Computed values

Crystal & Space group & Case & Method & Remark & Result \\
\hline
Y2PtAl6Ge4 & R-3m & neutral Pt vacancy, 52-atom cell, from the pure elements & DFT-r2SCAN & - & defect formation energy 5.0 eV \\
Zr$_4$PdAu & P4/mmm & neutral Au-on-Pd antisite (Au$_\text{Pd}$), 24-atom host supercell, chemical potentials taken from the elemental phases & r²SCAN+SOC & doubtful: it includes the strain energy of another functional's geometry & defect formation energy 0.1 eV \\
HfGeO$_4$ (hafnium germanate) & P-42$_1$m & - & DFT-r2SCAN & - & electron band mass 0.47 m0 \\
CsO$_3$Cl & R3m & (11-20) face, t$_{film}$ = 6.3 Å & AM05 & - & CBM depth below vacuum 0.9 eV \\
CoCuAl & P2$_1$/m & (100) face, t$_{film}$ = 7.7 Å & HSE03 & - & net magnetization 0.6 μ_B/atom \\
CaOCl & - & neutral O vacancy defect (Vac$_\text{O}$) in a sheet, 24 atoms/cell & DFT-r2SCAN & - & calculated largest energy gap near the Fermi level 3.721 eV; calculated ε(lowest unoccupied) − ε(highest occupied) 3.721 eV \\
CoNi$_5$S$_8$ & I-4m2 & - & DFT-r2SCAN & - & electronic DOS in a window of about ±0.4 eV centered on the Fermi energy 0.537 states/eV per atom \\
ZrNbSn$_2$S$_8$ & Pm & Ga at the Sn position (Ga$_\text{Sn}$) (site 2 of 2), site fraction 1/8 & HSE12s & - & electronic DOS in a window of about ±0.4 eV centered on the Fermi energy 0.158 states/eV per atom \\